Computed values

At the r²SCAN level, Au4In5Sn3 (space group I-42m) shows a lattice constant a of 6.626 Å, a lattice constant c of 13.25 Å, a density of 9.808 g/cm³, a mean distance to the nearest neighbour of 2.864 Å and a mean distance from Au to its 8 nearest neighbours of 2.869 Å.

According to HSE06, Be2Cd2STe3 (space group Pmm2) has a lattice constant a of 4.092 Å, a lattice constant b of 4.164 Å, a lattice constant c of 12.17 Å, a density of 5.267 g/cm³, a mean distance to the nearest neighbour of 2.509 Å and a mean distance from Cd to its 4 nearest neighbours of 2.729 Å.

At the r2SCAN+D3(BJ) level, Hf3TaS2Te5Se (space group Pm) shows a lattice constant a of 9.123 Å, a lattice constant b of 3.763 Å, a lattice constant c of 9.552 Å, a density of 7.585 g/cm³, a mean distance to the nearest neighbour of 2.667 Å and a β of the conventional cell of 91.04 °.

According to r2SCAN+D3(BJ), sulfur replacing tellurium (site 3 of 3) in In2Sb2Se3Te3 (space group P1) (on 1 of 9 sublattice sites) (remark: doubtful: the cells may differ in a second way, such as a distortion that only some of them made, so their differences needn't come from the stated change) has a lattice constant a of 4.145 Å, a lattice constant b of 7.160 Å, a lattice constant c of 10.22 Å, a mean distance from the doped site to its 3 nearest neighbours of 2.659 Å and a change in volume per atom of 1.298 %.

According to r²SCAN, manganese replacing copper in CuSbTe (space group Pnma) (on 1 of 8 sublattice sites) has a lattice constant a of 12.98 Å, a lattice constant b of 4.403 Å, a lattice constant c of 6.091 Å, a mean distance from the doped site to its 4 nearest neighbours of 2.699 Å and a change in volume per atom of 2.142 %.

At the r2SCAN+rVV10 level, manganese replacing chromium in chromium pentafluoride (CrF5) (space group Pbcm) (on 1 of 4 sublattice sites) shows a lattice constant a of 7.460 Å, a lattice constant b of 7.464 Å, a lattice constant c of 5.477 Å, a mean distance from the doped site to its 4 nearest neighbours of 1.709 Å and a change in volume per atom of -1.122 %.

At the r²SCAN level, nickel replacing platinum (site 2 of 4) in CaY3Pt8 (space group P3m1) (on 1 of 24 sublattice sites) shows a lattice constant a of 5.422 Å, a lattice constant c of 8.756 Å, a mean distance from the doped site to its 6 nearest neighbours of 2.624 Å and a change in volume per atom of -0.792 %.

At the r²SCAN level, Ca2PtSi (space group R3m) shows a lattice constant a of 4.178 Å and a lattice constant c of 22.79 Å.

According to r²SCAN, Sc2TiZnN (space group P2/m) has a lattice constant a of 4.136 Å, a lattice constant b of 4.356 Å and a lattice constant c of 4.356 Å.

According to HSE06, zinc replacing silicon in orthorhombic beryllium silicon nitride (space group Pna2_1) (on 1 of 8 sublattice sites) has a lattice constant a of 5.034 Å, a lattice constant b of 5.741 Å, a lattice constant c of 4.681 Å, a mean distance from the doped site to its 4 nearest neighbours of 1.954 Å and a change in volume per atom of 2.110 %.

At the r2SCAN+rVV10 level, Ta2NbMoSe8 (space group P-6m2) shows a lattice constant a of 3.418 Å and a lattice constant c of 26.03 Å.

According to r2SCAN+D3(BJ), Ta2WVS8 (space group P-6m2) has a lattice constant a of 3.249 Å and a lattice constant c of 24.47 Å.

According to r²SCAN, In3GaSb4 (space group I-42m) has a lattice constant a of 6.459 Å and a lattice constant c of 12.85 Å.

At the r²SCAN level, a sheet of Pt4S3Se5 shows a lattice constant a of 3.636 Å, a lattice constant b of 12.60 Å and a height between the outermost atoms of 2.827 Å.

At the r²SCAN level, NiB4 (space group R-3m) shows a lattice constant a of 2.901 Å and a lattice constant c of 14.97 Å.

According to r²SCAN, CsNaCd2Sb2 (space group P-3m1) has a lattice constant a of 4.878 Å, a lattice constant c of 9.572 Å, a density of 5.256 g/cm³, a mean distance to the nearest neighbour of 3.102 Å and a shortest distance between two atoms of 2.873 Å.